Computed values

Si4O5N2 on Si(001), O atom (bonded to 2 Si at 1.61 to 1.68 Å with an angle of 119°; 3.2 Å from the defect's centre; 0.6 Å into the Si from the interface) at a Si dangling bond (backed by three Si, a model of the Pb1 centre) with P in place of the Si (charge 0; 0.9 Å into the Si from the interface) in a stack
functional: HSE06 ΔSCF
remark: atoms' shifts narrowly missed their lab check; one small model of the interface
ΔBE (O 1s, same atom, with defect minus without): 0.09 eV

amorphous HfO2 on amorphous In3GaZn2O8, O atom (bonded to 1 H at 0.96 Å and 3 Hf at 2.12 to 2.73 Å; bonded to the added H; 1.6 Å into the amorphous HfO2 from the interface) at interstitial H (charge +1; 0.7 Å into the amorphous HfO2 from the interface) in a stack
functional: HSE06 ΔSCF
remark: atoms' shifts narrowly missed their lab check; one small model of the interface
O 1s core-electron binding energy shift (ΔCEBE), zeroed at the interior average of the amorphous HfO₂ film without the defect: 2.42 eV

a-Ga-Zn-O (cation ratio Ga:Zn = 1:5), O atom (neighbours Ga at 1.83 Å (which has 4 O), Zn at 1.93 Å (4 O), Zn at 2.03 Å (4 O), Zn at 2.06 Å (3 O); 2.45 Å from the defect) at an O vacancy holding one H (charge +1; as H on metal; the missing O was bonded to 1 Ga and 2 Zn; nearest metals Zn at 1.7 Å, Zn at 1.9 Å, Ga at 2.4 Å, Zn at 2.8 Å and Zn at 2.8 Å)
functional: r2SCAN ΔSCF
remark: not checked against measurements; a learned potential made the glass; without the cell's charged background, about 0.2 eV higher per unit of positive charge
core-electron binding energy shift ΔCEBE of O 1s from the O mean in the defect-free film: 0.93 eV

amorphous In-Ga-Zn-O (In:Ga:Zn = 2:1:1), O atom (neighbours Ga at 1.88 Å (which has 3 O), In at 2.10 Å (5 O), In at 2.15 Å (5 O); 3.01 Å from the defect) at an O vacancy with one H 2.3 Å away (charge -1; as H on metal; the missing O was bonded to 1 In and 2 Ga; the metals nearest to the vacant site are Ga at 1.7 Å, In at 1.7 Å, Ga at 2.2 Å, Zn at 3.2 Å and In at 3.2 Å)
functional: HSE06 ΔSCF on r2SCAN geometries
remark: not checked against measurements; a learned potential made the glass; it may ionize in a larger cell; metals trap two of the electrons, and in HSE06 such forms are almost never as stable as charge +1; without the cell's charged background, about 0.2 eV higher per unit of positive charge
core-electron binding energy shift ΔCEBE of O 1s from the O mean in the defect-free film: -0.25 eV

wurtzite ZnO(101̄0) fluorinated to 11.9 F/nm², O atom (bonded to H and C, and to Zn of the surface; donating an H bond to F) of intact adsorbed iPrOH, adsorption density 0.75 nm⁻²
functional: HSE06 ΔSCF on r2SCAN+rVV10 geometries
remark: not checked against measurements; the surface is metastable, as it has a lower form; a bond of the surface opens
O 1s core-level shift (CLS) vs. O bonded to H and C in gas-phase iPrOH: 1.35 eV

a-Ga-Zn-O (cation ratio Ga:Zn = 1:2), O atom (neighbours Ga at 1.83 Å (which has 5 O), Zn at 1.86 Å (4 O), Zn at 2.01 Å (4 O); 2.68 Å from the defect) at an O vacancy holding one H (charge -1; as H on metal; the missing O was bonded to 4 Zn; nearest metals Zn at 1.7 Å, Zn at 2.0 Å, Zn at 2.3 Å, Zn at 2.7 Å and Zn at 3.3 Å)
functional: r2SCAN ΔSCF
remark: not checked against measurements; a learned potential made the glass; it may ionize in a larger cell; metals trap two of the electrons, and in HSE06 such forms are almost never as stable as charge +1; includes a lasting rearrangement of the glass; without the cell's charged background, about 0.2 eV higher per unit of positive charge
core-electron binding energy shift ΔCEBE of O 1s from the O mean in the defect-free film: -0.24 eV

a-HfO₂/a-InGa₃Zn₂O₈ stack, O atom (bonded to 4 Hf at 2.05 to 2.80 Å; 3.6 Å from the defect's centre; 3.4 Å into the amorphous HfO2 from the interface) at an O vacancy with added 2 F (charge 0; 0.2 Å into the amorphous HfO2 from the interface) in a stack
functional: PBEsol ΔSCF on HSE06 geometries
remark: atoms' shifts narrowly missed their lab check; one small model of the interface; includes a wider rearrangement of the stack; a lower structure may be missing
ΔBE (O 1s, same atom, with defect minus without): -0.47 eV
O 1s ΔBE, initial-state part (with defect minus without, same atom): -0.41 eV
contribution of final-state screening to the oxygen 1s XPS shift compared with the same atom without the defect: -0.06 eV

a-Al₂O₃/a-InGaZn₄O₇ stack, O atom (bonded to 1 Al at 1.81 Å, 1 Ga at 1.92 Å and 2 Zn at 1.96 to 2.26 Å; 2.8 Å from the defect's centre; 0.3 Å into the amorphous Al2O3 from the interface) at an O vacancy with added N (charge -1; 0.9 Å into the amorphous InGaZn4O7 from the interface) in a stack
functional: r2SCAN ΔSCF on HSE06 geometries
remark: atoms' shifts narrowly missed their lab check; one small model of the interface
ΔBE (O 1s, same atom, with defect minus without): -0.92 eV

monoclinic ZrO₂, Se_O defect, charge +2, on the O site with 3 Zr at 2.05 to 2.16 Å, atom: O with 1 Se at 1.92 Å and 3 Zr at 2.21 to 2.24 Å, 1.9 Å from the defect
functional: r2SCAN ΔSCF
remark: such values missed their lab check
O 1s BE shift referenced to the same crystallographic site in the pristine host: 1.38 eV
O 1s core-level shift with respect to the site-averaged pristine bulk value: 1.15 eV
initial-state component of the oxygen 1s XPS chemical shift, referenced to the same crystallographic site in the defect-free host: 1.77 eV
screening contribution to the O 1s binding-energy shift with respect to the corresponding site in the pristine crystal: -0.39 eV

HfZrO₄ (Pc), Hᵢ–Sc_Hf complex, polar orthorhombic phase, Hf and Zr in alternate (001) planes, charge 0, atom: O with 2 Zr at 2.11 to 2.25 Å, 1 Sc at 2.12 Å and 1 Hf at 2.18 Å, 2.1 Å from the defect
functional: HSE06 ΔSCF on r2SCAN geometries
remark: such values missed their lab check
O 1s BE shift referenced to the same crystallographic site in the pristine host: -0.22 eV
O 1s core-level shift with respect to the site-averaged pristine bulk value: 0.03 eV

amorphous In-Zn oxide (In:Zn = 5:1), O atom (neighbours In at 2.06 Å (which has 5 O), In at 2.09 Å (4 O), In at 2.10 Å (5 O); 2.63 Å from the defect) at interstitial H (charge -1; as H on metal; nearest metals Zn at 1.8 Å, In at 2.0 Å, In at 3.3 Å, In at 3.3 Å and In at 3.4 Å)
functional: LAK ΔSCF on r2SCAN geometries
remark: not checked against measurements; a learned potential made the glass; usually not the lowest form at this charge; without the cell's charged background, about 0.2 eV higher per unit of positive charge
core-electron binding energy shift ΔCEBE of O 1s from the O mean in the defect-free film: -0.08 eV

HfO2/SiO2 on Si(110), O atom (bonded to 2 Si at 1.62 Å with an angle of 138°; 3.3 Å from the defect's centre; 0.3 Å into the amorphous HfO2 from the SiO2/HfO2 interface nearest the channel's lower face) at interstitial H (charge +1; 1.2 Å into the amorphous HfO2 from the SiO2/HfO2 interface nearest the channel's lower face) in a stack
functional: r2SCAN ΔSCF on HSE06 geometries
remark: atoms' shifts narrowly missed their lab check; one small model of the interface; includes this model's interface dipole
shift in the oxygen 1s binding energy from its average in the interior of the amorphous SiO₂ on the channel's upper face in the structure without the defect: 0.27 eV

SiO₂/GaN system (polar GaN orientations), O atom (bonded to 1 Si at 1.62 Å and 1 Ga at 1.82 Å with an angle of 125°; 2.7 Å from the defect's centre; 1.0 Å into the amorphous SiO2 from the interface at the Ga face (0001) of GaN) at an O vacancy (charge 0; 0.7 Å into the amorphous SiO2 from the interface at the Ga face (0001) of GaN) in a stack
functional: HSE06 ΔSCF
remark: atoms' shifts narrowly missed their lab check; one small model of the interface
ΔBE (O 1s, same atom, with defect minus without): -0.32 eV

amorphous In-Ga-Zn-O (In:Ga:Zn = 4:2:3), O atom (of a hydroxyl; neighbours Zn at 1.99 Å (which has 4 O), In at 2.24 Å (4 O), In at 2.44 Å (6 O); H at 0.973 Å; 0.97 Å from the defect) at interstitial H (charge -1; as a hydroxyl; nearest metals Zn at 2.4 Å, In at 2.7 Å, In at 2.8 Å, In at 2.8 Å and Ga at 3.4 Å)
functional: r2SCAN ΔSCF
remark: a learned potential made the glass; it may ionize in a larger cell; metals trap two of the electrons, and in HSE06 such forms are almost never as stable as charge +1; includes a lasting rearrangement of the glass; without the cell's charged background, about 0.2 eV higher per unit of positive charge
core-electron binding energy shift ΔCEBE of O 1s from the O mean in the defect-free film: 2.08 eV

a-HfO₂/a-InGaZnO₄ stack, O atom (bonded to 2 Zn at 1.87 to 1.92 Å and 1 In at 2.03 Å; 2.5 Å from the defect's centre; 0.4 Å into the amorphous InGaZnO4 from the interface) at an O vacancy (charge +2; 2.4 Å into the amorphous InGaZnO4 from the interface) in a stack
functional: PBEsol ΔSCF on HSE06 geometries
remark: atoms' shifts narrowly missed their lab check; one small model of the interface; includes a wider rearrangement of the stack; atoms move off their sites
ΔBE (O 1s, same atom, with defect minus without): 0.70 eV
O 1s ΔBE, initial-state part (with defect minus without, same atom): 0.75 eV
contribution of final-state screening to the oxygen 1s XPS shift compared with the same atom without the defect: -0.05 eV

HfO₂ (orthorhombic, (100) orientation) on Al₂O₃ (amorphous), O atom (bonded to 3 Al at 1.76 to 1.87 Å; 4.9 Å into the amorphous Al2O3 from the interface) in a stack
functional: PBEsol ΔSCF on HSE06 geometries
remark: atoms' shifts narrowly missed their lab check; one small model of the interface
O 1s core-level shift with respect to the mean binding energy in the a-Al₂O₃ interior: -0.46 eV
O 1s binding energy shift without final-state screening, measured from the average line inside the amorphous Al₂O₃: -0.49 eV
final-state term of ΔE_B(O 1s) relative to the mean line inside the a-Al₂O₃: 0.03 eV

hydroxylated hexagonal La₂O₃(0001) with a surface OH concentration of 10.0 × 10¹⁴ cm⁻², surface O atom (bonded to H and 3 La; donating an H bond to O; 0.8 Å below the adsorbate-free surface's top heavy atom) beside reacted HCOOH (split into CHO2 (on La) and H (on O)), adsorption density 0.83 nm⁻²
functional: PBEsol ΔSCF on r2SCAN+rVV10 geometries
remark: its lab check passed, but had no case like this; one of several forms of this termination; the surface is metastable, as it has a lower form; the substrate's O line converged slowly; other products may be lower; a little less sure, as it converged slowly
O 1s CLS relative to the substrate component: 1.57 eV

a-Ga-Zn-O (cation ratio Ga:Zn = 2:1), O atom (neighbours Ga at 1.86 Å (which has 4 O), Ga at 1.87 Å (4 O), Ga at 1.88 Å (4 O)), pristine, quenched model 8
functional: HSE06 ΔSCF on r2SCAN geometries
remark: not checked against measurements; a learned potential made the glass
core-electron binding energy shift ΔCEBE of O 1s from the O mean in the defect-free film: 0.77 eV

amorphous In-Ga-Zn-O (In:Ga:Zn = 4:1:1), O atom (of a hydroxyl; neighbours In at 2.23 Å (which has 5 O), In at 2.24 Å (6 O), In at 2.27 Å (6 O); H at 0.987 Å; 0.99 Å from the defect) at two interstitial H from a split H2 (charge 0; as one H on metal and a hydroxyl; the metals nearest to either H are In at 1.8 Å, In at 2.6 Å, In at 2.6 Å, In at 2.6 Å and In at 2.7 Å)
functional: HSE06 ΔSCF on r2SCAN geometries
remark: a learned potential made the glass
core-electron binding energy shift ΔCEBE of O 1s from the O mean in the defect-free film: 1.86 eV

a-Al₂O₃/a-InGaZnO₄ stack, O atom (bonded to 1 H at 0.96 Å, 1 Zn at 2.01 Å and 2 In at 2.21 to 2.46 Å; bonded to the added H; 2.0 Å into the amorphous InGaZnO4 from the interface) at an O vacancy with added H (charge +3; 1.6 Å into the amorphous InGaZnO4 from the interface) in a stack
functional: HSE06 ΔSCF
remark: atoms' shifts narrowly missed their lab check; one small model of the interface; includes a wider rearrangement of the stack; an unsure alignment; atoms move off their sites; the passivant doesn't stay bonded at the defect
ΔBE (O 1s, same atom, with defect minus without): 3.36 eV

amorphous In-Ga-Zn oxide (In:Ga:Zn = 1:3:6), O atom (of a hydroxyl; neighbours Ga at 1.87 Å (which has 4 O), Zn at 2.00 Å (4 O); H at 1.001 Å; 1.0 Å from the defect) at interstitial H (charge -1; as a hydroxyl; nearest metals Ga at 2.5 Å, Zn at 2.5 Å, In at 3.0 Å, In at 3.0 Å and Ga at 3.0 Å)
functional: r2SCAN ΔSCF
remark: a learned potential made the glass; it may ionize in a larger cell; metals trap two of the electrons, and in HSE06 such forms are almost never as stable as charge +1; without the cell's charged background, about 0.2 eV higher per unit of positive charge
core-electron binding energy shift ΔCEBE of O 1s from the O mean in the defect-free film: 0.79 eV

Al₂O₃-on-silicon system with (001) substrate orientation, O atom (bonded to 3 Al at 1.77 to 1.97 Å; 2.3 Å from the defect's centre; 5.2 Å into the amorphous Al2O3 from the interface) at an O vacancy (charge +2; 6.7 Å into the amorphous Al2O3 from the interface) in a stack
functional: r2SCAN ΔSCF on HSE06 geometries
remark: atoms' shifts narrowly missed their lab check; one small model of the interface; includes a wider rearrangement of the stack; atoms move off their sites
ΔBE (O 1s, same atom, with defect minus without): 0.71 eV

nitrided SiO₂ on the (0001) and (000-1) faces of 4H-SiC, O atom (bonded to 2 Si at 1.62 to 1.68 Å with an angle of 118°; 3.1 Å from the defect's centre; 4.0 Å into the amorphous SiO2 from the interface at the Si face (0001) of 4H-SiC) at interstitial H (charge +1; 1.4 Å into the amorphous SiO2 from the interface at the Si face (0001) of 4H-SiC) in a stack
functional: PBEsol ΔSCF on HSE06 geometries
remark: atoms' shifts narrowly missed their lab check; one small model of the interface
O 1s core-electron binding energy shift (ΔCEBE), zeroed at the interior average of the amorphous SiO₂ film without the defect: 0.70 eV
ΔE_init(O 1s) relative to the mean binding energy inside defect-free a-SiO₂: 1.02 eV
final-state contribution to the O 1s core-level shift relative to the mean line inside defect-free amorphous SiO₂: -0.32 eV

model 2 of an amorphous SiO₂ film on amorphous InGaZnO₄, O atom (bonded to 2 Ga at 1.91 Å and 1 Sn at 2.02 Å; bonded to the added Sn; 4.0 Å into the amorphous InGaZnO4 from the interface) at Sn on Ga's site with added F (charge 0; 5.0 Å into the amorphous InGaZnO4 from the interface) in a stack
functional: HSE06 ΔSCF
remark: atoms' shifts narrowly missed their lab check; one small model of the interface
O 1s core-electron binding energy shift (ΔCEBE), zeroed at the interior average of the amorphous InGaZnO₄ film without the defect: 0.58 eV

non-crystalline Ga₂O₃, O atom (neighbours Ga at 1.83 Å (which has 4 O), Ga at 1.88 Å (4 O), Ga at 1.90 Å (4 O); 3.37 Å from the defect) at an O vacancy holding one H (charge -1; as H on metal; the missing O was bonded to 3 Ga; nearest metals Ga at 1.9 Å, Ga at 2.0 Å, Ga at 2.2 Å, Ga at 3.0 Å and Ga at 3.2 Å)
functional: HSE06 ΔSCF on r2SCAN geometries
remark: not checked against measurements; a learned potential made the glass; metals trap two of the electrons; without the cell's charged background, about 0.2 eV higher per unit of positive charge
core-electron binding energy shift ΔCEBE of O 1s from the O mean in the defect-free film: 0.40 eV

monoclinic HfO₂(010) sandwiched between Pt(111) electrodes, O atom (bonded to 4 Hf at 2.08 to 2.30 Å; 3.8 Å from the defect's centre; 4.1 Å into the monoclinic HfO2(010) from the electrode's outer plane) at interstitial N (1.2 Å outside the electrode's outer plane) in a stack
functional: PBEsol ΔSCF on r2SCAN geometries
remark: atoms' shifts narrowly missed their lab check; one small model of the interface; the shift's zero is unsure by a few tenths of an eV
O 1s XPS chemical shift relative to the average binding energy 3–5.5 Å from the metal electrode in defect-free monoclinic HfO₂(010): 0.19 eV
O 1s initial-state BE shift relative to the average for atoms between 3 and 5.5 Å from the metal in pristine monoclinic HfO₂(010): 0.14 eV
core-hole screening contribution to the O 1s BE shift, referenced to the average over sites 3–5.5 Å from the metal in defect-free m-HfO₂(010): 0.05 eV

amorphous In-Ga-Zn-O (In:Ga:Zn = 1:2:1), O atom (neighbours Ga at 1.83 Å (which has 4 O), Ga at 1.86 Å (4 O), In at 2.14 Å (6 O)), pristine, quenched model 6
functional: HSE06 ΔSCF on r2SCAN geometries
remark: not checked against measurements; a learned potential made the glass
core-electron binding energy shift ΔCEBE of O 1s from the O mean in the defect-free film: -0.08 eV

amorphous Al2O3 between W(110) electrodes with 6.2 more O per nm², O atom (bonded to 3 Al at 1.70 to 1.86 Å; 2.7 Å from the defect's centre; 3.3 Å into the amorphous Al2O3 from the electrode's outer plane) at interstitial O (1.4 Å outside the electrode's outer plane) in a stack
functional: LAK ΔSCF on r2SCAN geometries
remark: atoms' shifts narrowly missed their lab check; one small model of the interface; the stack has a lower, rebuilt form; the shift's zero is unsure by a few tenths of an eV
O 1s XPS chemical shift from the mean binding energy 3–5.5 Å from the metal electrode in defect-free amorphous Al₂O₃: -0.34 eV

amorphous In-Zn oxide (In:Zn = 2:1), O atom (neighbours Zn at 2.16 Å (which has 5 O), In at 2.27 Å (6 O), In at 2.28 Å (5 O), In at 2.28 Å (5 O), In at 2.34 Å (5 O); 2.38 Å from the defect) at an O vacancy holding one H (charge +1; as H on metal; the missing O was bonded to 3 In; nearest metals In at 2.0 Å, In at 2.3 Å, In at 2.4 Å, In at 3.1 Å and In at 3.2 Å)
functional: r2SCAN ΔSCF
remark: not checked against measurements; a learned potential made the glass; the structure isn't a minimum in HSE06; without the cell's charged background, about 0.2 eV higher per unit of positive charge
core-electron binding energy shift ΔCEBE of O 1s from the O mean in the defect-free film: 0.35 eV

a-ZrO₂/a-SiO₂ stack, O atom (bonded to 1 Si at 1.64 Å and 2 Zr at 2.13 to 2.23 Å; 4.9 Å from the defect's centre; 0.1 Å into the amorphous ZrO2 from the interface) at an O vacancy (charge +1; spin moment 1 μB; 2.8 Å into the amorphous ZrO2 from the interface) in a stack
functional: PBEsol ΔSCF on HSE06 geometries
remark: atoms' shifts narrowly missed their lab check; one small model of the interface; the mean of any spin-split line; includes a wider rearrangement of the stack; atoms move off their sites
ΔBE (O 1s, same atom, with defect minus without): 0.84 eV

amorphous Ga-Zn oxide (Ga:Zn = 5:1), hydroxyl's O at an O vacancy holding two H (charge +2)
functional: HSE06 ΔSCF on r2SCAN geometries
remark: a learned potential made the glass; without the cell's charged background, about 0.2 eV higher per unit of positive charge
mean O 1s core-level binding-energy shift over 8 sites (relative to the O mean in the defect-free film): 1.51 eV
O 1s core-level binding energy shift relative to the O average in the defect-free film (minimum over 8 sites): 0.94 eV
highest of 8 site-resolved oxygen 1s binding-energy shifts, with the oxygen mean in the defect-free film taken as zero: 2.14 eV

a-In-Zn-O (cation ratio In:Zn = 1:5), O atom (neighbours Zn at 1.96 Å (which has 4 O), Zn at 1.96 Å (4 O), Zn at 2.00 Å (4 O), Zn at 2.08 Å (5 O)), pristine, quenched model 5
functional: HSE06 ΔSCF on r2SCAN geometries
remark: not checked against measurements; a learned potential made the glass
core-electron binding energy shift ΔCEBE of O 1s from the O mean in the defect-free film: -0.14 eV